DFT results

DFT-r2SCAN predicts that a Va_O^0 center in KBaHfWO6 (space group F-43m) (O-rich conditions) has a defect formation energy of 6.8 eV. r2SCAN+U predicts that Mg11Mo12O48 (space group P-1) has a volume of 13 A^3/atom. DD-r2SCANH with spin-orbit coupling gives Sr4CaMgAl4N8 (space group C2) a calculated energy gap of 3.9 eV. DFT-r2SCAN predicts that RbPaO3 (space group Pm-3m) has a theoretical density of 7.19 g/cm³, an E_compound − E_competing phases of -161 meV per atom and an atomisation energy per atom of 6.49 eV atom⁻¹.